transition-state theory on rev-vdW-DF2//r2SCAN+rVV10 predicts that the etch step (*Ge)3GeCl + H2O(g) → (*Ge)2GeCl(OH) + *GeH (H2O breaking the Ge-Ge back bond) on H-terminated Ge(111) with one H per top-layer Ge atom (lateral cell area of 1.25 nm²) (remark: r2SCAN+rVV10 missed its lab check on barriers) has a log10 of the rate per empty site in s⁻¹ for gas-phase reactant at 1 Torr crossing the barrier at 25 °C of -29.3, a log10 of the rate per empty site in s⁻¹ for gas-phase reactant at 1 Torr crossing the barrier at 250 °C of -15.8, a log10 of the rate per empty site in s⁻¹ for gas-phase reactant at 1 Torr crossing the barrier at 600 °C of -8.5, a log10 of the first-order rate constant in s⁻¹ for reaction of the adsorbed reactant at 25 °C of -23.2 and a log10 of the first-order rate constant in s⁻¹ for reaction of the adsorbed reactant at 250 °C of -8.7.

transition-state theory on RPBE//r2SCAN+rVV10 predicts that the reaction GeH3Cl(g) → GeH3* + Cl* (dissociative adsorption) at neighbouring atoms of two dimers in one row (bare Si and bare Si) on H-terminated Si(001)-(2×1) except at the reaction site (2.36 nm² slab cell) (remark: r2SCAN+rVV10 missed its lab check on barriers) has a base-10 logarithm of the per-site rate (s⁻¹, per free site) of barrier crossing from the gas at 1 Torr and 400 °C of -0.5, a base-10 logarithm of the per-site rate (s⁻¹, per free site) of barrier crossing from the gas at 1 Torr and 600 °C of 0.1, a base-10 logarithm of the per-site rate (s⁻¹, per free site) of barrier crossing from the gas at 1 Torr and 800 °C of 0.6 and a base-10 logarithm of the per-site rate (s⁻¹, per free site) of barrier crossing from the gas at 1 Torr and 1000 °C of 0.9.

transition-state theory on r2SCAN+rVV10 gives the etch step (*O)3SiF + Cl(g) → (*O)2SiClF + *O• (Cl• breaking the Si-O back bond, from the Si side) on non-crystalline SiO2 with 4.1 F atoms per square nanometre (one Si at the site coordinated before the step to F at 1.56 Å and O at 1.61, 1.62 and 1.63 Å, 1.45 nm² simulation cell) (remark: this method missed its lab check on barriers; one patch of a glass that a learned potential made; one site of one small amorphous model; semilocal DFT tends to lower or remove radicals' barriers; the surface is metastable, as it has a lower form; without the halogen atom's spin-orbit coupling) a log10 of the rate per empty site in s⁻¹ for gas-phase reactant at 1 Torr crossing the barrier at 25 °C of -9.3, a log10 of the rate per empty site in s⁻¹ for gas-phase reactant at 1 Torr crossing the barrier at 250 °C of -3.7 and a log10 of the rate per empty site in s⁻¹ for gas-phase reactant at 1 Torr crossing the barrier at 600 °C of -0.6.

transition-state theory on HSE06-D3(BJ)//r2SCAN+rVV10 predicts that the reaction N-SiH2(NHtBu)* + NH2 → N-SiH2(NH2)* + NHtBu (ligand's substitution by a radical; following N-H* + SiH2(NHtBu)2 → N-SiH2(NHtBu)* + tBuNH2; the grafted Si is bonded to one NH of the surface) on (0001) surface of β-Si3N4 covered by 6.0 NH2 and 6.0 NH per nm² (1.50 nm² slab cell) (remark: not checked against measurements; a barrierless path may exist) has a base-10 logarithm of the per-site rate (s⁻¹, per free site) of barrier crossing from the gas at 1 Torr and 100 °C of 2.9, a base-10 logarithm of the per-site rate (s⁻¹, per free site) of barrier crossing from the gas at 1 Torr and 200 °C of 2.8, a base-10 logarithm of the per-site rate (s⁻¹, per free site) of barrier crossing from the gas at 1 Torr and 300 °C of 2.7, a base-10 logarithm of the per-site rate (s⁻¹, per free site) of barrier crossing from the gas at 1 Torr and 400 °C of 2.6, a log10 of the rate constant in s⁻¹ from the start of the path at 100 °C of 10.9 and a log10 of the rate constant in s⁻¹ from the start of the path at 200 °C of 11.2.